Computed values

formula; system; functional; remark; result
reaction Ru(C6H6)(chd)* → Ru(cyclo[CCHCHCHCHCH])(chd)* + H* on Al-terminated RuAl(100) precovered with 1.9 CH3CH(CH2)CH3 per nm²; 1.61 nm² cell, chd: 1,3-cyclohexadiene; rev-vdW-DF2; "this method missed its lab check on clean surfaces' barriers; the barrier may be too low, as DFT didn't follow the whole path"; activation barrier from the adsorbed reactant 0.50 eV
bare Ru(0001); "band of the C-H stretch of CH2 bonded to C and three Ru (the lower in wavenumber of 2 such; one mode per cell) at the reacting site after the step ZnEt* → Zn* + Et* (earlier: ZnEt2 dissociates at its bond to Et), 1.0 nm² cell"; r2SCAN+rVV10; "such values missed their lab check in r2SCAN+rVV10; the product may have lower forms"; "harmonic wavenumber 2391 cm-1; harmonic wavenumber with D in place of H 1738 cm-1"
As_Se in free-standing monolayer 1T-SnSe2; -; DFT-HSE06; not checked against measurements; formation energy when neutral (from solid As and solid Se) 1.94 eV
Ge(110), each top Ge atom capped by one H, after adsorption of 2.9 HCl nm⁻²; removal of one surface atom as GeCl2(g), simulation cell with a 1.36 nm² cross-section parallel to the surface; r2SCAN+rVV10; "not checked against measurements; a rebuilt layer, which a real surface needn't reach; an upper bound"; removal energy (at the easiest site found, with any ligands taken from the surface) 1.15 eV